Computed values

r2SCAN+rVV10 gives the cesium cerium iodide Cs2CeI6 [No. 225] an electron density-of-states effective mass of 32 m_e, an electron effective density of states (Nc) at 300 K of 4.6e+21 cm⁻³, an energy separation to the next conduction band of 0.17 eV, a hole eff. mass of 1.1 m_e, a hole density-of-states effective mass of 4.6 m_e and a 300 K effective density of valence-band states NV of 2.5e+20 cm⁻³. r2SCAN+U gives the rubidium strontium chromium fluoride RbSrCrF6 [No. 74] an electron density-of-states effective mass of 2.6 m_e, an electron effective density of states (Nc) at 300 K of 1.1e+20 cm⁻³, an energy of the next same-spin conduction band above the lowest conduction band of 1.12 eV, an energy separation to the opposite-spin conduction band minimum of 1.31 eV, a hole density-of-states effective mass of 27 m_e and a 300 K effective density of valence-band states NV of 3.5e+21 cm⁻³.